Formula	Space group	Case	Functional	Remark	Highest-frequency Γ mode without LO–TO splitting [cm⁻¹]
ZnCd2S2Se	I-4m2, #119	-1% biaxial strain in the (001) plane	Stillinger-Weber (force field)	without LO-TO splitting	439
B2 nickel monoaluminide	Pm-3m, #221	-0.8% uniaxial strain along [001]	PET-OMat-S (machine-learned potential)	without LO-TO splitting	295